Simulation summary

cubic copper (space group Fm-3m), atomic Si_ads on the (111) face, unreconstructed, with the A step (close-packed, with a square microfacet), on the vicinal (557) surface with terraces 12.4 Å wide, one Si per 7.6 Å of step, with Si in the terrace's middle, in an hcp hollow, bonded to 3 Cu of the terrace / PBEsol (remark: not checked against measurements) / energy relative to the most stable terrace site 0.04 eV
cubic iridium (space group Fm-3m), atomic O_ads on the (111) face, unreconstructed, with the B step (close-packed, with a triangular microfacet), on the vicinal (332) surface with terraces 12.5 Å wide, one O per 8.1 Å of step, with O at the step, bonded to 2 Ir of the step's edge / PBEsol (remark: not checked against measurements) / energy relative to the most stable terrace site -0.67 eV